First-principles data

[DFT-PBEsol] BaAgO2 [P4/mmm, tetragonal], neutral missing barium atom, vs. pure elements, 32 atoms/cell: defect formation energy = 7.6 eV
[r2SCAN+D3(BJ)-ATM] V2MoSi [P42/mmc, tetragonal], neutral missing silicon atom, vs. pure elements, 32 atoms/cell (remark: doubtful: it includes the strain energy of another functional's geometry): defect formation energy = 5.6 eV
[SevenNet-l3i5 (machine-learned potential)] CaCd3O4 [P4/mmm], neutral Ca vacancy, 32-atom cell, from the pure elements: defect formation energy = 7.2 eV
[mBEEF] V4CP2N [P-3m1], neutral N vacancy, 32-atom cell, from the pure elements (remark: doubtful: it includes the strain energy of another functional's geometry): defect formation energy = 1.4 eV
[MACE-MPA-0+D3(BJ) (machine-learned potential)] ordered Ga0.25Al0.75N [I-42m, tetragonal], neutral aluminum-on-gallium antisite, vs. pure elements, 40 atoms/cell: defect formation energy = -1.8 eV
[DFT-PBEsol] SnSTe [R3m, rhombohedral], neutral missing sulfur atom (site 2 of 2), vs. pure elements, 24 atoms/cell: defect formation energy = 1.0 eV
[DFT-PBEsol] Ti8ZnSb2 [P-1], neutral Ti vacancy (site 3 of 4), 33-atom cell, from the pure elements (remark: doubtful: it relaxed to a cell whose proportions differ from the given one's by over 8%): defect formation energy = 1.5 eV
[MACE-MPA-0 (machine-learned potential)] Ta2RuCoSi2 [R-3m], neutral Si vacancy, 24-atom cell, from the pure elements: defect formation energy = 1.9 eV
[DFT-r2SCAN] TaNbW4Mo2 [P-4m2], neutral B interstitial, 32-atom cell, from the pure elements: defect formation energy = 1.8 eV
[DFT-PBEsol] Sc2ZrGaN [P4/mmm, tetragonal], neutral interstitial nitrogen, vs. pure elements, 40 atoms/cell: defect formation energy = -1.8 eV
[r2SCAN+rVV10+SOC] ordered W0.5Mo0.5Se0.5Te1.5, neutral missing tungsten atom in a sheet, vs. pure elements, 36 atoms/cell (remark: doubtful: it includes the strain energy of another functional's geometry): defect formation energy = 3.6 eV
[r2SCAN+SOC] BaCaLa [P4/nmm, tetragonal], neutral calcium-on-lanthanum antisite, vs. pure elements, 24 atoms/cell: defect formation energy = 0.2 eV